Calculated properties

We ran GGA-PBEsol on randomly placed Al atoms on Si sites in NiSi2 (Fm-3m) (2.9 per 100 lattice sites, or 4% of the Si sites) and found that its typical distance from Al to the nearest Al is 3.60 Å, its typical distance from Al to the nearest Ni is 2.39 Å, its typical distance from Al to the nearest Si is 2.67 Å, its typical distance from Ni to the nearest Ni is 3.77 Å, its typical distance from Ni to the nearest Si is 2.33 Å and its typical distance from Si to the nearest Si is 2.68 Å.
We ran HSE06 on Mo in an interstitial position (Mo_i) in alpha-Al2O3 (R-3c) (total magnetic moment 1 μB for q = +5 and 2 μB for q = +4) (remark: the same atoms are lower as another defect; an unsure charge correction; such barriers missed their lab check, and real ones can be far lower) and found that its classical capture barrier from the configuration-coordinate curves (hole capture at charge +4) is 0.07 eV and its Marcus capture barrier (hole capture at charge +4) is 0.08 eV.
We ran LAK on r2SCAN geometries on an O atom (bonded to 3 Ga; 2.83 Å from the defect) at interstitial H (charge -1; as a hydroxyl; nearest metals Ga at 2.2 Å, Ga at 2.3 Å, In at 2.7 Å, Ga at 3.3 Å and Ga at 3.6 Å) in amorphous indium gallium oxide with an atomic In:Ga ratio of 1:5 (remark: such values missed their lab check; a learned potential made the glass; the structure isn't a minimum in HSE06; it may ionize in a larger cell; metals trap two of the electrons, and in HSE06 such forms are almost never as stable as charge +1) and found that its quadrupole coupling C_Q of ¹⁷O is 5.86 MHz.
When the reaction Ir(EtCp)(chd)* + O* → Ir(cyclo[C(CHCH3)CHCHCHCH])(chd)* + OH* on Ir(211) precovered with 7.7 O per nm² (1.82 nm² cell, chd: 1,3-cyclohexadiene) is calculated with RPBE//rev-vdW-DF2 (remark: an adsorbate's ring lies on the surface, and has nearly left its metal), the activation barrier from the separately adsorbed reactants is 1.24 eV.
We ran a mean-field microkinetic model on rev-vdW-DF2 (worse than guessing on published processes) on a thermal ALD NiAl film deposited by pulsing Ni(Me-amd)2 first, AlCl3 second and H2 third onto NiAl(110) terminated by both Al and Ni (doses: 10 Pa for 2 s then 100 Pa for 10 s then 100 Pa for 10 s, with 5 s purges, Me-amd: N,N'-dimethylacetamidinate) (remark: this model missed its lab check; growth from the precursor alone may be false; the precursor already loosens a ligand as it lands; the model has no sink for the precursor's carbon, so any that stays limits growth; by-products leave only because the model's crowding weakens their binding; unlimited, CVD-like growth from an endless supply of gas, off the film's composition, with solid C favoured; not yet steady) and found that its net Ni growth per cycle (100 °C) is 0.53 atoms/nm², its net Al growth per cycle (200 °C) is 0.14 atoms/nm² and its net Ni growth per cycle (200 °C) is 260 atoms/nm².
We ran HSE06 on V_O with 2 added H near the a-HfO2/a-Al2O3 interface (d_int = 0.1 Å (in a-Al2O3, from interface #1)) (remark: one site in one model; the passivant doesn't stay bonded at the defect) and found that its net spin moment (charge state +3) is 1 μB and its largest Hirshfeld spin of one atom, on Al (charge state +3) is 0.37 μB.
We ran DD-PBE0 on HSE06 geometries on an Ir dopant on an In site (Ir_In) in bixbyite In2O3 (Ia-3) (charge +1, spin 1/2, on the In site with 6 O at a mean 2.18 Å, about Ci symmetry, nucleus: Ir with 6 O at 2.00 to 2.06 Å, part of the defect and with the most spin) (remark: transition-metal guests' couplings missed their lab check; the orbital term is left out, and may be large; the isotropic part lacks core polarization) and found that its axial ¹⁹³Ir hyperfine coupling b (A∥ = a + 2b) is -23.6 MHz.
We ran r²SCAN on a Zn atom (bonded to 4 O; to 5 O without the defect; 2.33 Å from the defect) at an O vacancy (charge +2; the missing O was bonded to 1 Ga and 3 Zn; nearest metals Zn at 2.1 Å, Zn at 2.3 Å, Ga at 2.9 Å, Zn at 2.9 Å and Zn at 3.4 Å) in amorphous In-Ga-Zn oxide (In:Ga:Zn = 1:1:2) (remark: such values missed their lab check; a learned potential made the glass) and found that its quadrupole coupling C_Q of ⁶⁷Zn is -16.3 MHz and its field-gradient asymmetry η is 0.89.
When a Se dopant on an As site (Se_As) in ZB GaAs (charge +1, atom: Ga with 3 As at 2.43 Å and 1 Se at 2.56 Å, 2.6 Å from the defect) is calculated with r²SCAN, the Bader charge of Ga (ground state) is 0.71 e and the change in the Bader charge of Ga (from the perfect crystal) is 0.04 e.
We ran r2SCAN+rVV10 on the reaction Sn(tfac)2* + F* + Htfac(g) → Sn(tfac)3* + HF(g) (tfac = trifluoroacetylacetonate) at a top Sn atom (originally bonded to 6 F) on SnF4(001) (1.65 nm² cell) (remark: not checked against measurements; a state may be metastable; crowded by its periodic images) and found that its reaction energy of the ligand's uptake is 0.64 eV.
We ran RPBE//rev-vdW-DF2 on Si2H6 on N(CH3)2-covered, Si-terminated TaSi2(10-12) (N(CH3)2 coverage 3.9 nm⁻²) (surface cell area 1.53 nm²) (remark: the same calculation in rev-vdW-DF2 missed its lab check on clean surfaces; an adsorbed state may be short-lived; an adsorbate has partly split; it may split as it lands; it binds differently on the clean surface) and found that its change in adsorption energy from the clean surface (positive if weaker) is 0.66 eV.
We ran r2SCAN+rVV10 on r2SCAN geometries on an extra Ag atom in amorphous Al3O3N (charge +2, Fermi level at mid-gap, mean over cells' lowest sites) (remark: not checked against measurements; a learned potential made the glass; charge or spin leaves the guest in some cells) and found that its solution energy (against bulk Ag) is 3.15 eV and its solution energy (against a free Ag atom) is -0.02 eV.
When an O atom (bonded to 2 In and 2 Ga at 1.87 to 2.33 Å) in amorphous In-Ga-Zn oxide (In:Ga:Zn = 1:4:1) (defect-free, quenched sample 5) is calculated with r2SCAN with semicore states (remark: such values missed their lab check; a learned potential made the glass), the quadrupole coupling C_Q of ¹⁷O is -2.77 MHz.
When a F–N defect pair (F_O–N_O) in MgO (Fm-3m) (charge +1, spin 1/2, about C2 symmetry, nucleus: O with 6 Mg at 2.09 to 2.11 Å, 3.02 Å from the atom with the most spin, mean of 2 alike) is calculated with PBEsol on HSE06 geometries, the isotropic ¹⁷O hyperfine coupling a is -0.13 MHz, the axial ¹⁷O hyperfine coupling b (A∥ = a + 2b) is -2.15 MHz and the net spin on the atom (in its Voronoi cell) is 0.011 electrons.
We ran DD-PBE0 on HSE06 geometries on a Mn–Zn defect pair (Mn_Ga–Zn_Ga) in alpha-GaN (charge 0, spin 3/2, about Cs symmetry, nucleus: Ga with 4 N at 1.93 to 1.97 Å, 3.17 Å from the atom with the most spin, mean of 2 alike) (remark: the isotropic part lacks core polarization) and found that its isotropic ⁶⁹Ga hyperfine coupling a is 31.1 MHz and its axial ⁶⁹Ga hyperfine coupling b (A∥ = a + 2b) is 1.94 MHz.
When Fe in an interstitial position (Fe_i) in RhSi (Pnma) is calculated with r²SCAN, the Bader charge of Fe is -0.45 e, the magnetic moment of Fe is 2.00 μB, the relaxation volume is 14.5 Å³, the shortest Fe-Si distance is 2.14 Å and the shortest Fe-Rh distance is 2.45 Å.